Calculated properties

Hf on the Nb site in intermetallic NbCo4Ni (F-43m, No. 216) (substitution level 1/4) was studied in DFT (r2SCAN) (remark: doubtful), where its net spin magnetisation per cell equals 25.25 Bohr magnetons.

Within DFT-LDA, Cd on the Au site in AuSb2S2 (P-1, No. 2) (substitution level 1/6) (remark: doubtful: it includes the strain energy of another functional's geometry) is found to have a substitutional energy of 0.48 eV.

Sb on the Se site (next to 2 Mo and 1 W) in a sheet of WMoS2Se2 (substitution level 1/12) was studied in hybrid DFT (HSE06) (remark: doubtful), where its work function φ equals 5.94 eV.

Within MS-B86bl, a (010)-oriented surface of intermetallic TiNb2Mo3 (Cmm2, No. 35) (t_film = 9.0 Å) is found to have a work function φ of 4.40 eV.